DFT results

Formula, Symmetry, System, Functional, Result
diamond cubic Si, Fd-3m, "Al on Si's site next to N on Si's site, charge -1, spin 1/2, about Cs symmetry, nucleus: Si with 4 Si at 2.35 to 2.36 Å, 3.77 Å from the atom with the most spin", HSE, atomic spin population (Voronoi partitioning) 0.031 electrons; net s-electron spin within the atom's projector augmented-wave sphere 0.004 electrons; atomic p spin population ρ_p (PAW sphere) 0.009 electrons; d-orbital spin population in the atom's PAW sphere 0.002 electrons
4H-SiC, -, "aluminum-vacancy pair (Al_{Si}–V_{C}), 4H polytype, charge -2, spin 1/2, on the hexagonal site of Si and the quasi-cubic site of C, about Cs symmetry, nucleus: Si with 3 C at 1.90 to 1.94 Å, with the most spin, mean of 2 alike", DD-PBE0 on HSE06 geometries, atomic spin population (Voronoi partitioning) 0.239 electrons